DFT results

According to r²SCAN+rVV10, the reaction O-H* + TiCl4 → O-TiCl3* + HCl (first ligand exchange) on monoclinic HfO<sub>2</sub>(-111) bearing 2.3 terminal OH, 2.3 bridging OH and 2.3 H<sub>2</sub>O per nm² (hydroxylated) (1.31 nm² supercell) (remark: not checked against measurements; includes a rearrangement of the surface; other bonds change too) has a reactant adsorption energy (negative if bound) of -2.21 eV.
At the optB88-vdW//rev-vdW-DF2 level, the reaction Ti(N(CH3)2)2Cl2* → Ti(N(CH3)2)2Cl* + Cl* on Al-terminated γ-TiAl(110) precovered with 3.7 N(CH3)2 per nm² (surface cell area 1.37 nm²) (remark: the same calculation in rev-vdW-DF2 missed its lab check on clean surfaces' barriers; the program warned about an electronic state; the layer rearranges into a higher form than its reference, and a lower one may exist) shows an activation barrier relative to the adsorbed reactant of 1.39 eV and an apparent activation barrier, referenced to the gas-phase reactant of 0.55 eV.
At the r²SCAN+rVV10 with HSE06 band edges + a polaron self-interaction correction level, the Sb<sub>Te</sub> defect in sphalerite-type CdTe (remark: spin-orbit coupling matters here, and is left out; may be too deep; this method missed its lab check) shows a transition level ε(0/−1) measured from the VBM of 0.53 eV and a transition level ε(0/−1) measured down from the CBM of 1.04 eV. Experiment gives CdTe (F-43m) a defect level above the valence band of 0.262 eV (single crystal, for Sb, acceptor, probably Sb on Te site, temperature-dependent conductivity) and a defect level above the valence band of 0.29 eV (single crystal, for Sb, acceptor, Sb on Te site, high-temperature Hall effect).
According to DFT-r2SCAN, an O atom (bonded to 3 In and 1 Ga; 2.97 Å from the defect) at interstitial H (charge -1; as a hydroxyl; nearest metals Ga at 2.3 Å, Ga at 2.5 Å, Ga at 2.5 Å, Ga at 2.6 Å and In at 3.0 Å) in a-InGaO (In:Ga = 1:2) (remark: not checked against measurements; a learned potential made the glass; metals trap two of the electrons, and in HSE06 such forms are almost never as stable as charge +1; includes a lasting rearrangement of the glass; without the cell's charged background, about 0.2 eV higher per unit of positive charge; with the core hole its sign may differ) has an initial-state contribution to the O 1s binding energy shift from the average over O atoms in the defect-free film of 0.23 eV and an O 1s binding energy shift in the initial-state approximation, relative to the same atom without the defect of 0.20 eV.